Calculated properties

scheelite strontium tungstate, vanadium replacing W, 1/4 substitution; PBEsol (remark: doubtful: it relaxed to a cell whose proportions differ from the given one's by over 8%); cell spin magnetic moment 1 μB; maximum atom-resolved spin moment 0.176 μB
LiInO2 (lithium indium oxide) [P4/nmm], Mn_Li defect, (001) biaxial strain ε∥ = +1.5% (ordered-cell indexing), 12.5% Mn; LDA+U (remark: doubtful: the moment doesn't fit the electron count, so bands are partly filled on this k-mesh); cell spin magnetic moment 4.889 μB; maximum atom-resolved spin moment 4.303 μB
Ga3Al4As4Sb3 [Cm], Sn_Al defect (site 3 of 4), 1/12 substitution; r2SCAN (remark: doubtful); cell spin magnetic moment 0.250 μB; maximum atom-resolved spin moment 0.040 μB
ZnCd3O4 [P-43m], Cu substituting for Zn, 1 in 4; PBE; cell spin magnetic moment 1.074 μB; maximum atom-resolved spin moment 0.585 μB